Calculated properties

α-quartz silicon(IV) oxide, complex formed by a substitutional nitrogen impurity at the oxygen site and a substitutional hafnium impurity at the silicon site, charge +2, spin 1/2, about C1 symmetry, nucleus: Si with 4 O at 1.58 to 1.74 Å, 2.74 Å from the atom with the most spin
functional: PBEsol on HSE06 geometries
net spin within the atom's Voronoi cell: 0.004 electrons

A-type lanthanum sesquioxide, complex formed by a hydrogen interstitial and a substitutional silicon impurity at the lanthanum site, charge +1, spin 1/2, about C1 symmetry, nucleus: Si with 4 O at 1.64 to 1.67 Å, part of the defect, 4.07 Å from the atom with the most spin
functional: DD-PBE0 on HSE06 geometries
remark: this charge is never the stable one; probably depends on the cell's size
net spin within the atom's Voronoi cell: 0.003 electrons

α-aluminum(III) oxide (space group R-3c), substitutional osmium impurity at the aluminum site, charge -2, spin 1/2, about C1 symmetry, nucleus: Os with 6 O at 2.08 to 2.39 Å, part of the defect and with the most spin
functional: PBEsol on HSE06 geometries
remark: this charge is never the stable one
net spin within the atom's Voronoi cell: 0.562 electrons

diamond-cubic Ge (space group Fd-3m), C on Ge's site next to a vacancy of Ge, at the measured lattice, charge -1, spin 1/2, about Cs symmetry, nucleus: Ge with 4 Ge at 2.45 Å, 6.42 Å from the atom with the most spin, mean of 2 alike
functional: HSE
remark: sensitive to the k-mesh
net spin within the atom's Voronoi cell: 0.008 electrons
s-projected spin magnetization within the atom's PAW sphere: 0.001 electrons
p contribution to the site's PAW-sphere spin magnetisation: 0.005 electrons

m-zirconium(IV) oxide, complex formed by a substitutional titanium impurity at the zirconium site and a substitutional gallium impurity at the zirconium site, charge 0, spin 1/2, about C1 symmetry, nucleus: Ti with 7 O at 1.85 to 2.48 Å, part of the defect, 1.96 Å from the atom with the most spin
functional: HSE
remark: a lower, rearranged state exists
net spin within the atom's Voronoi cell: -0.035 electrons
s-projected spin magnetization within the atom's PAW sphere: -0.002 electrons
p contribution to the site's PAW-sphere spin magnetisation: -0.003 electrons
integrated d spin density inside the atomic PAW sphere: -0.036 electrons

4H-carborundum (space group P6_3mc), complex formed by a substitutional vanadium impurity at the silicon site and a substitutional chlorine impurity at the carbon site, 4H polytype, charge 0, spin 1, on the quasi-cubic site of C and the quasi-cubic site of Si, about Cs symmetry, nucleus: Si with 4 C at 1.85 to 1.93 Å, 2.7 Å from the atom with the most spin
functional: PBEsol on HSE06 geometries
net spin within the atom's Voronoi cell: 0.025 electrons

ordered Hf0.5Zr0.5O2 (space group Pc), complex formed by a substitutional tungsten impurity at the hafnium site and a substitutional aluminum impurity at the zirconium site, polar orthorhombic phase, Hf and Zr in alternate (001) planes, charge -2, spin 3/2, about C1 symmetry, nucleus: W with 6 O at 2.08 to 2.24 Å, part of the defect and with the most spin
functional: r²SCAN on HSE06 geometries
net spin within the atom's Voronoi cell: 2.145 electrons

diamond cubic elemental silicon (space group Fd-3m), complex formed by a substitutional platinum dopant and a substitutional gallium dopant, charge 0, spin 1/2, about Cs symmetry, nucleus: Si with 1 Pt at 2.33 Å and 3 Si at 2.35 to 2.39 Å, 2.33 Å from the atom with the most spin, mean of 2 alike
functional: DD-PBE0 on HSE06 geometries
net spin within the atom's Voronoi cell: 0.063 electrons

wurtzite aluminium nitride (space group P6_3mc), complex formed by a substitutional oxygen impurity at the nitrogen site and a substitutional carbon impurity at the nitrogen site, charge -1, spin 1/2, about Cs symmetry, nucleus: C with 4 Al at 1.89 to 1.90 Å, part of the defect, 3.57 Å from the atom with the most spin
functional: HSE
remark: this charge is never the stable one
net spin within the atom's Voronoi cell: 0.004 electrons
s-projected spin magnetization within the atom's PAW sphere: 0.001 electrons
p contribution to the site's PAW-sphere spin magnetisation: 0.001 electrons

cubic yttrium sesquioxide, complex formed by a substitutional zirconium impurity at the yttrium site and a substitutional zirconium impurity at the yttrium site, charge -1, spin 1/2, on the Y site with 6 O at a mean 2.28 Å and the Y site with 6 O at a mean 2.28 Å, about C1 symmetry, nucleus: Zr with 6 O at 2.16 to 2.26 Å, part of the defect and with the most spin
functional: HSE
net spin within the atom's Voronoi cell: 0.455 electrons
s-projected spin magnetization within the atom's PAW sphere: 0.046 electrons
p contribution to the site's PAW-sphere spin magnetisation: 0.001 electrons
integrated d spin density inside the atomic PAW sphere: 0.265 electrons
f-orbital spin population in the atom's PAW sphere: 0.001 electrons

o-hafnium(IV) oxide (space group Pca2_1), complex formed by a substitutional magnesium impurity at the hafnium site and a substitutional magnesium impurity at the hafnium site, charge -1, spin 1/2, about C1 symmetry, nucleus: Mg with 7 O at 1.95 to 2.35 Å, part of the defect, 2.06 Å from the atom with the most spin
functional: DD-PBE0 on HSE06 geometries
remark: this charge is never the stable one; the electron may be partly the host's own
net spin within the atom's Voronoi cell: -0.002 electrons

zinc-blende GaP (space group F-43m), Si on Ga's site next to Si on Ga's site, charge +1, spin 1/2, about C2v symmetry, nucleus: P with 1 Si at 2.27 Å and 3 Ga at 2.37 to 2.39 Å, 2.27 Å from the atom with the most spin, mean of 2 alike
functional: PBEsol on HSE06 geometries
net spin within the atom's Voronoi cell: 0.064 electrons

anatase (titanium(IV) oxide), substitutional chromium impurity at the titanium site, charge -1, spin 3/2, about D2d symmetry, nucleus: Cr with 6 O at 1.97 to 1.98 Å, part of the defect and with the most spin
functional: HSE
net spin within the atom's Voronoi cell: 2.799 electrons
s-projected spin magnetization within the atom's PAW sphere: 0.020 electrons
p contribution to the site's PAW-sphere spin magnetisation: 0.027 electrons
integrated d spin density inside the atomic PAW sphere: 2.775 electrons

hafnium(IV) silicate (space group I4_1/amd), substitutional yttrium impurity at the hafnium site, charge 0, spin 1/2, about C1 symmetry, nucleus: Hf with 8 O at 2.04 to 2.29 Å, 2.11 Å from the atom with the most spin
functional: DD-PBE0 on HSE06 geometries
remark: the defect's images may have set the spin's place
net spin within the atom's Voronoi cell: -0.013 electrons

cubic diamond (carbon), substitutional chromium dopant, charge 0, spin 1, about Td symmetry, nucleus: C with 4 C at 1.54 to 1.55 Å, 4.38 Å from the atom with the most spin, mean of 12 alike
functional: r²SCAN on HSE06 geometries
net spin within the atom's Voronoi cell: 0.000 electrons

zinc blende indium monophosphide, complex formed by a hydrogen interstitial and the phosphorus vacancy, charge +1, spin 1/2, about Cs symmetry, nucleus: P with 4 In at 2.55 to 2.60 Å, 2.6 Å from the atom with the most spin
functional: r²SCAN on HSE06 geometries
remark: this charge is never the stable one
net spin within the atom's Voronoi cell: 0.048 electrons

cassiterite (tin(IV) oxide), complex formed by a substitutional zinc impurity at the tin site and a substitutional niobium impurity at the tin site, charge +1, spin 1, about C1 symmetry, nucleus: Sn with 6 O at 2.01 to 2.17 Å, 2.17 Å from the atom with the most spin, mean of 2 alike
functional: r²SCAN on HSE06 geometries
net spin within the atom's Voronoi cell: -0.007 electrons

zinc blende gallium monoarsenide (space group F-43m), complex formed by a substitutional silicon impurity at the arsenic site and a substitutional silicon impurity at the arsenic site, charge -1, spin 1/2, about C2v symmetry, nucleus: Ga with 1 Si at 2.38 Å and 3 As at 2.46 to 2.48 Å, 2.38 Å from the atom with the most spin, mean of 4 alike
functional: HSE
remark: probably depends on the cell's size
net spin within the atom's Voronoi cell: -0.001 electrons
s-projected spin magnetization within the atom's PAW sphere: -0.002 electrons
p contribution to the site's PAW-sphere spin magnetisation: -0.003 electrons
integrated d spin density inside the atomic PAW sphere: 0.004 electrons

β-trisilicon tetranitride (space group P6_3/m), substitutional technetium impurity at the silicon site, charge -2, spin 1/2, about C1 symmetry, nucleus: Si with 4 N at 1.65 to 1.77 Å, 3.06 Å from the atom with the most spin
functional: HSE
net spin within the atom's Voronoi cell: 0.015 electrons
s-projected spin magnetization within the atom's PAW sphere: 0.004 electrons
p contribution to the site's PAW-sphere spin magnetisation: 0.004 electrons
integrated d spin density inside the atomic PAW sphere: 0.003 electrons